CsRhSe2 (space group R3m) by PBEsol -> conduction-band effective mass 0.37 m₀
AlInSiS (space group Cc, #9) by LDA (remark: doubtful) -> conduction-band effective mass 0.12 m₀
Cs2SrCl4 (space group I4/mmm) by r2SCAN -> conduction-band effective mass 0.45 m₀
Ga$_2$AlBAs$_4$ (space group P3m1, #156) by r2SCAN (remark: doubtful: the gap is so narrow that the bands may be inverted) -> conduction-band effective mass 0.09 m₀
Mg$_2$SnSiP$_4$ (space group I-4, #82) by LDA (remark: doubtful) -> conduction-band effective mass 0.60 m₀
BaPbWO6 (space group P312) by r2SCAN -> conduction-band effective mass 0.48 m₀
LiBiW$_2$O$_8$ (space group I-4, #82) by LDA -> conduction-band effective mass 1.26 m₀
Sn2PbS2I2 (space group C2/m) by r2SCAN (remark: doubtful) -> conduction-band effective mass 0.41 m₀
Zn7Se6Te (space group Imm2) by PBEsol+D3(BJ) -> conduction-band effective mass 0.09 m₀
BaCa$_2$I$_6$ (space group R-3m, #166) by rVV10 -> conduction-band effective mass 0.91 m₀
SnSbO$_2$I (space group I4mm, #107) by PBEsol (remark: doubtful) -> conduction-band effective mass 0.27 m₀
Al$_4$NAs$_2$Sb (space group I-4, #82) by HSE06 -> conduction-band effective mass 0.17 m₀
TaNb2N5 (space group Cmc21) by AM05 -> conduction-band effective mass 0.37 m₀
Sn$_2$TaSb$_3$O$_{12}$ (space group P1, #1) by vdW-DF-cx -> conduction-band effective mass 0.48 m₀
ZrAuGa (space group F-43m, #216) by r²SCAN-L -> conduction-band effective mass 0.43 m₀
InTlAl3Sb5 (space group Imm2) by LDA -> conduction-band effective mass 0.03 m₀
BaPbF$_6$ (space group R-3, #148) by HLE17 -> conduction-band effective mass 1.13 m₀
Ca$_2$GeSiN$_4$ (space group I-4, #82) by r2SCAN -> conduction-band effective mass 0.36 m₀
Al4AsSb3 (space group I-42m) by PBEsol -> conduction-band effective mass 0.18 m₀
BaSrSi (space group F-43m, #216) by HSE12 -> conduction-band effective mass 0.96 m₀
Cs$_3$Rb$_3$H$_3$BrCl$_2$ (space group Cm, #8) by LDA -> conduction-band effective mass 0.47 m₀
SnZnS$_2$ (space group R3m, #160) by r²SCAN+rVV10 -> conduction-band effective mass 0.49 m₀
PbSi$_4$C$_5$ (space group I-4, #82) by GFN1-xTB (tight binding) -> conduction-band effective mass 0.41 m₀
BaSr3Sb2O (space group I4mm) by PBEsol -> conduction-band effective mass 0.17 m₀
Cu$_2$HfTe$_3$ (space group P2$_1$/m, #11) by r2SCAN -> conduction-band effective mass 0.43 m₀
Fr$_2$KTl$_3$Cl$_6$ (space group Amm2, #38) by r2SCAN -> conduction-band effective mass 0.55 m₀
Be2Zn4S5Se (space group P3m1) by r2SCAN -> conduction-band effective mass 0.24 m₀
Sr3CaH8 (space group I4/mmm) by r2SCAN -> conduction-band effective mass 0.52 m₀
Li$_7$AgO$_4$ (space group P-43m, #215) by MS-PBEl -> conduction-band effective mass 0.54 m₀
Ba$_2$RuH$_6$ (space group Fm-3m, #225) by PBEsol -> conduction-band effective mass 1.14 m₀
Sc$_6$InN$_7$ (space group I4/mmm, #139) by r2SCAN -> conduction-band effective mass 0.27 m₀
Mg2SeTe (space group P4/mmm) by N12 -> conduction-band effective mass 0.24 m₀